Simulation summary

r²SCAN predicts that NpMgLi$_2$S$_4$ (P2/m) has a hole mass (along b) of 0.87 m_e, a hole mass (at 16° from a) of 33 m_e and a hole mass (at 16° from the normal to the ab plane) of 42 m_e.

r2SCAN+rVV10 predicts that Na$_2$K$_2$P$_2$S$_6$ (C2/m) has a hole mass (along b) of 0.94 m_e, a hole mass (at 3° from a) of 3.2 m_e and a hole mass (at 3° from the normal to the ab plane) of 11 m_e.

r2SCAN+rVV10 predicts that CeNI (P4/nmm) has a hole mass (in the ab plane) of 0.85 m_e and a hole mass (along c) of 1.3 m_e.

r2SCAN+rVV10 predicts that C$_{10}$H$_4$I$_2$O$_3$ (P$\bar{1}$) has a hole mass (at 19° from [1−1−1]) of 1.7 m_e, a hole mass (at 18° from a) of 2.9 m_e and a hole mass (at 19° from the normal to the ab plane) of 6.4 m_e.

r2SCAN+rVV10 gives ScAuBaSe$_3$ (P2$_1$/m) a hole mass (along b) of 0.21 m_e, a hole mass (at 10° from the normal to the bc plane) of 1.2 m_e and a hole mass (at 10° from c) of 2.3 m_e.

r2SCAN+rVV10 gives C2H4N12 (P21/c) a hole mass (along b) of 10 m_e and a hole mass (at 11° from [10−1]) of 26 m_e.

r²SCAN gives WLa$_2$BaO$_7$ (P2$_1$/c) a hole mass (at 11° from c) of 5.2 m_e, a hole mass (along b) of 5.8 m_e and a hole mass (at 11° from the normal to the bc plane) of 12 m_e.

r2SCAN+rVV10 gives Cd$_2$RaP$_2$ (P$\bar{3}$m1) a hole mass (in the ab plane) of 0.37 m_e and a hole mass (along c) of 0.78 m_e.